Calculated properties

HfO2 (hafnium oxide) (Pca2_1, orthorhombic), lanthanum atom occupying a hafnium lattice site by r2SCAN meta-GGA => Bader charge of the La atom (defect charge +1) 2.12 e, Bader charge of the La atom (defect charge -1) 2.14 e
substitutional La on the Ru site in the Ru(0001)/amorphous SiO2/Ru(0001) stack with 1.1 extra O atoms per nm², 1.2 Å from the outermost electrode layer at interface 1, site with 1 O + 9 Ru nearest neighbours, areal density 10.5×10¹³ cm⁻² by LAK (remark: one site in one model; the defect moves or rebonds away from this site) => Bader charge of the La atom 1.64 e
LaF3(0001), top La atom (originally bonded to 9 F) carrying 2 hfac (the surface has 2 F fewer), 1.33 nm² surface cell by r2SCAN+rVV10 (remark: a state may be metastable) => Bader charge of the La atom 2.39 e, total Bader charge of the ligands -1.65 e, outward displacement of the La atom 0.01 Å, length of the La atom's shortest bond to the surface 2.39 Å, number of the La atom's remaining bonds to the surface 8
one La atom replacing Ti in the TiN(111)/o-Hf0.5Zr0.5O2/TiN(111) structure with 5.6 added O per nm², at interface 1, in the electrode monolayer next to the oxide, with 3 N–defect and 3 O–defect bonds, 6.3×10¹³ cm⁻² by LAK (remark: one site in one model) => Bader charge of the La atom 1.46 e
ordered Ge0.25Si0.75 (P-4m2, tetragonal), lanthanum atom occupying a germanium lattice site, ordered alloy by r2SCAN meta-GGA (remark: may be far off, from a poor partition) => Bader charge of the La atom (defect charge +1) 1.46 e, Bader charge of the La atom (defect charge 0) 1.48 e, Bader charge of the La atom (defect charge -1) 1.45 e
ZnTe (zinc telluride), lanthanum atom occupying a zinc lattice site by r2SCAN+rVV10 => Bader charge of the La atom (defect charge +1) 1.67 e
substitutional La on the Mo site in the Mo(110)/amorphous SiO2/Mo(110) stack with 1.8 extra O atoms per nm², 1.6 Å from the outermost electrode layer at interface 1, site with 6 Mo + 2 O nearest neighbours, areal density 8.9×10¹³ cm⁻² by GGA-PBEsol (remark: one site in one model; the defect moves or rebonds away from this site) => Bader charge of the La atom 1.68 e
clean (0001) face of hexagonal-phase La2O3, top La atom (originally bonded to 6 O) carrying 3 Cl and 2 PMe3 (the surface has 3 H on its O atoms), 1.20 nm² surface cell by r2SCAN+rVV10 (remark: a state may be metastable) => Bader charge of the La atom 2.11 e, total Bader charge of the ligands -2.28 e, outward displacement of the La atom 1.52 Å, length of the La atom's shortest bond to the surface 2.33 Å, number of the La atom's remaining bonds to the surface 3
LaCl3(10-10), top La atom (originally bonded to 8 Cl) carrying 2 PMe3, 1.96 nm² surface cell by r2SCAN+rVV10 (remark: a state may be metastable) => Bader charge of the La atom 2.08 e, total Bader charge of the ligands 0.21 e, outward displacement of the La atom 0.35 Å, length of the La atom's shortest bond to the surface 2.87 Å, number of the La atom's remaining bonds to the surface 7
Al7BN8 (Cm), La on B's site, an ordered alloy by r2SCAN meta-GGA (remark: this charge state isn't settled; may be far off, from a poor partition) => Bader charge of the La atom (defect charge -2) 1.81 e
La on Mo's site in a stack of amorphous Al2O3 between Mo(110) electrodes, 0.8 Å from the outermost electrode layer at interface 1, site with 3 Al + 10 Mo nearest neighbours, areal density 8.9×10¹³ cm⁻² by GGA-PBEsol (remark: one site in one model) => Bader charge of the La atom 0.83 e
Ta3N5 (Cmcm), La on Ta's site, on the 8f site with 6 N neighbours at a mean 2.09 Å by r2SCAN meta-GGA => Bader charge of the La atom (defect charge +4) 1.96 e, Bader charge of the La atom (defect charge 0) 1.99 e, Bader charge of the La atom (defect charge -2) 1.91 e
alpha-Ga2O3 (R-3c), La on Ga's site by r2SCAN meta-GGA => Bader charge of the La atom (defect charge 0) 2.10 e